low-density amorphous structure of InGaZnO$_{4}$ at 5.53 grams per cubic centimetre, Ga atom (bonded to 4 O; 3.43 Å from the defect) at an O vacancy holding one H (charge +1; as H on metal; the missing O was bonded to 4 In; nearest metals In at 2.2 Å, In at 2.3 Å, In at 2.5 Å, In at 2.5 Å and Ga at 3.5 Å) by DFT (r2SCAN) (remark: not checked against measurements; a learned potential made the glass; without the cell's charged background, about 0.2 eV higher per unit of positive charge; with the core hole its sign may differ) → Ga 1s binding energy shift in the initial-state approximation, relative to the Ga mean in the pristine film 0.34 eV, change in the atom's initial-state Ga 1s binding energy on introducing the defect 0.23 eV
amorphous In-Ga-Zn oxide (In:Ga:Zn = 2:1:1), Ga atom (bonded to 5 O; 2.94 Å from the defect) at interstitial H (charge -1; as a hydroxyl; nearest metals In at 2.7 Å, In at 2.8 Å, In at 2.9 Å, Ga at 2.9 Å and Ga at 2.9 Å) by DFT (r2SCAN) (remark: not checked against measurements; a learned potential made the glass; metals trap two of the electrons, and in HSE06 such forms are almost never as stable as charge +1; includes a lasting rearrangement of the glass; without the cell's charged background, about 0.2 eV higher per unit of positive charge; with the core hole its sign may differ) → Ga 1s binding energy shift in the initial-state approximation, relative to the Ga mean in the pristine film 0.17 eV, change in the atom's initial-state Ga 1s binding energy on introducing the defect -0.10 eV
a-InGaZnO (In:Ga:Zn = 1:4:1), Ga atom (bonded to 5 O; 3.71 Å from the defect) at an O vacancy holding one H (charge +1; as H on metal; the missing O was bonded to 1 In and 2 Ga; nearest metals Ga at 1.9 Å, In at 2.5 Å, Ga at 2.9 Å, Ga at 2.9 Å and Ga at 3.3 Å) by DFT (r2SCAN) (remark: not checked against measurements; a learned potential made the glass; without the cell's charged background, about 0.2 eV higher per unit of positive charge; with the core hole its sign may differ) → Ga 1s binding energy shift in the initial-state approximation, relative to the Ga mean in the pristine film -0.24 eV, change in the atom's initial-state Ga 1s binding energy on introducing the defect 0.14 eV
amorphous Ga2O3, Ga atom (bonded to 5 O; 3.18 Å from the defect) at interstitial H (charge -1; as H on metal; nearest metals Ga at 1.5 Å, Ga at 1.9 Å, Ga at 2.9 Å, Ga at 3.2 Å and Ga at 3.3 Å) by DFT (r2SCAN) (remark: not checked against measurements; a learned potential made the glass; usually not the lowest form at this charge; without the cell's charged background, about 0.2 eV higher per unit of positive charge; with the core hole its sign may differ) → Ga 1s binding energy shift in the initial-state approximation, relative to the Ga mean in the pristine film 0.15 eV, change in the atom's initial-state Ga 1s binding energy on introducing the defect -0.11 eV
a-InGaZnO (In:Ga:Zn = 4:2:3), Ga atom (bonded to 4 O; 2.62 Å from the defect) at interstitial H (charge +1; as a hydroxyl; nearest metals Zn at 2.5 Å, In at 2.6 Å, Ga at 2.6 Å, In at 3.3 Å and Ga at 3.4 Å) by DFT (r2SCAN) (remark: not checked against measurements; a learned potential made the glass; includes a lasting rearrangement of the glass; without the cell's charged background, about 0.2 eV higher per unit of positive charge; with the core hole its sign may differ) → Ga 1s binding energy shift in the initial-state approximation, relative to the Ga mean in the pristine film 0.00 eV, change in the atom's initial-state Ga 1s binding energy on introducing the defect -0.10 eV
amorphous In-Ga oxide (In:Ga = 2:1), Ga atom (bonded to 4 O; 2.35 Å from the defect) at interstitial H (charge -1; as a hydroxyl; nearest metals Ga at 2.3 Å, In at 2.6 Å, Ga at 2.7 Å, In at 3.0 Å and Ga at 3.5 Å) by DFT (r2SCAN) (remark: not checked against measurements; a learned potential made the glass; it may ionize in a larger cell; metals trap two of the electrons, and in HSE06 such forms are almost never as stable as charge +1; includes a lasting rearrangement of the glass; without the cell's charged background, about 0.2 eV higher per unit of positive charge; with the core hole its sign may differ) → Ga 1s binding energy shift in the initial-state approximation, relative to the Ga mean in the pristine film 0.53 eV, change in the atom's initial-state Ga 1s binding energy on introducing the defect 0.26 eV
amorphous In-Ga-Zn oxide (In:Ga:Zn = 1:3:2), Ga atom (neighbours O at 1.87, 1.91 and 1.92 Å; H at 1.62 Å; nearest metal Zn at 2.88 Å; 1.62 Å from the defect) at an O vacancy holding one H (charge +1; as H on metal; the missing O was bonded to 1 Ga and 3 Zn; nearest metals Ga at 1.7 Å, Zn at 2.1 Å, Zn at 2.1 Å, Zn at 2.3 Å and Ga at 3.0 Å) by DFT (r2SCAN) (remark: not checked against measurements; a learned potential made the glass; without the cell's charged background, about 0.2 eV higher per unit of positive charge; with the core hole its sign may differ) → Ga 1s binding energy shift in the initial-state approximation, relative to the Ga mean in the pristine film 0.71 eV, change in the atom's initial-state Ga 1s binding energy on introducing the defect 0.50 eV
amorphous Ga-Zn oxide (Ga:Zn = 2:1), Ga atom (with a share of the trapped electrons; neighbours O at 1.89, 1.95, 2.00 and 2.02 Å; nearest metal Ga at 2.57 Å; 1.74 Å from the defect) at an O vacancy (charge 0; the missing O was bonded to 3 Ga; nearest metals Ga at 1.6 Å, Ga at 1.7 Å, Ga at 2.4 Å, Ga at 2.8 Å and Zn at 3.1 Å) by DFT (r2SCAN) (remark: not checked against measurements; a learned potential made the glass; includes a lasting rearrangement of the glass; with the core hole its sign may differ) → Ga 1s binding energy shift in the initial-state approximation, relative to the Ga mean in the pristine film -0.61 eV, change in the atom's initial-state Ga 1s binding energy on introducing the defect -0.19 eV